Simulation summary

GaSnTlF6 [#143], point defect Pb_Sn, on 1 of 6 sublattice sites by PBEsol -> computed widest gap near the Fermi level 3.980 eV, computed gap between filled and empty levels 3.980 eV
monoclinic NbAlO4, point defect Rh_Nb, on 1 of 6 sublattice sites by vdW-DF-cx (remark: doubtful) -> computed widest gap near the Fermi level 1.142 eV